Calculated properties

N impurity at the Sigma 3 (112) symmetric tilt boundary about [1-10] in bcc Mo, preferred interstitial site, areal solute density 1/0.73 nm⁻² / r²SCAN (remark: this method missed its lab check) / segregation energy from an interstitial site in bulk Mo (negative if bound): -1.46 eV